Simulation summary

optB88-vdW run on PtSSe₅Sn₂ [P3m1], at 4 gigapascals finished: cell volume per atom = 22.7 Å^3/atom
HSE06 run on As₂RbTa [I4̄2d] (remark: without LO-TO splitting) finished: highest Γ-point phonon frequency = 313 cm⁻¹
r²SCAN-L run on zirconium monosilicide (ZrSi) [Fm3̄m] finished: heat of formation = -0.70 eV per atom; vs measured: ZrSi (phase not stated): formation enthalpy = -35.4 kcal/mol (298 K)
r²SCAN+D3(BJ) run on AsLi₂PSr₂ [P6̄m2] finished: direction-averaged hole mass mh (harmonic mean) = 0.341 m_e
PBEsol run on ordered Hg₀.₄Cd₀.₆S [R3m] finished: cell volume per atom = 25.0 Å^3/atom
HSE12s run on SbScSe [I4/mmm] (remark: doubtful: the k-mesh, or the interpolation on it, may be too coarse) finished: density of states N(E) averaged over approximately EF ± 0.2 eV = 0.045 states/eV per atom
r²SCAN run on CsAgPo [P4/nmm], +3% biaxial strain in the (001) plane finished: lowest zone-center optical phonon frequency (negative if imaginary) = 23.64 cm⁻¹
HISS run on MgSnTe2 [R-3m], at 2 GPa finished: density of states N(E) averaged over approximately EF ± 0.2 eV = 0.012 states/eV per atom
WC run on GaMoTi₂ [P4/mmm] finished: density of states N(E) averaged over approximately EF ± 0.2 eV = 0.657 states/eV per atom, mean Fermi speed = 3.588 10⁵ m/s
mBEEF run on Al₃NiRu₂ [P4/mmm] finished: density of states N(E) averaged over approximately EF ± 0.2 eV = 0.486 states/eV per atom
r²SCAN run on CdF₆LiRb [P312] (remark: doubtful: a missing or small moment may come from starting with too little spin, or none) finished: lowest zone-center optical phonon frequency (negative if imaginary) = 64.69 cm⁻¹
r²SCAN+rVV10 run on TiRhCuGa [F-43m], +1.2% biaxial strain in the (111) plane finished: density of states N(E) averaged over approximately EF ± 0.2 eV = 0.753 states/eV per atom, mean Fermi speed = 3.035 10⁵ m/s, E_strained − E_unstrained = 3.790 meV per atom, average in-plane stress (tensile positive) = 3.678 GPa